* L12 Ni3Fe [Pm-3m]: MACE-MPA-0 (machine-learned potential) polycrystalline shear modulus in the Voigt-Reuss-Hill approximation 103.2 GPa, aggregate Young's modulus Y (VRH) 266.5 GPa, C$_{11}$ 307.8 GPa, C$_{12}$ 164.3 GPa, C$_{44}$ 131.7 GPa, Voigt-Reuss-Hill Poisson ratio ν$_{VRH}$ 0.291 [experimental value: C11 246 GPa (298 K), C12 148 GPa (298 K), C44 124 GPa (298 K)]
* calcium magnesium nitride (CaMg$_2$N$_2$) [P$\bar{3}$m1]: GGA-PBE polycrystalline shear modulus in the Voigt-Reuss-Hill approximation 73.12 GPa, aggregate Young's modulus Y (VRH) 176.8 GPa, C$_{11}$ 212.1 GPa, C$_{12}$ 60.12 GPa, C$_{13}$ 51.67 GPa
* Hf$_3$Ti$_3$CN$_5$ [P2/m]: PET-MAD-S 1.6 (machine-learned potential) polycrystalline shear modulus in the Voigt-Reuss-Hill approximation 150.5 GPa, aggregate Young's modulus Y (VRH) 372.6 GPa, Voigt-Reuss-Hill Poisson ratio ν$_{VRH}$ 0.238, isotropic aggregate V$_P$ 6.696 km/s, shear sound speed (polycrystalline) 3.926 km/s, elastic Debye temperature θ$_D$ 586.5 K
* Hg6S5Se [P3m1]: PET-MAD-S 1.6 (machine-learned potential) polycrystalline shear modulus in the Voigt-Reuss-Hill approximation 13.09 GPa, aggregate Young's modulus Y (VRH) 36.27 GPa, C$_{11}$ 70.54 GPa, C$_{12}$ 46.21 GPa, C$_{13}$ 38.68 GPa, C$_{33}$ 84.68 GPa